Q: What does r2SCAN+U give for Fe4O5(OH)3 (Pm)?
A: The V/N is 9 Å^3/atom.